DFT results

- AcNi2As2 [Pnma], (010) surface, no spin: r2SCAN surface energy σ 1.08 J m-2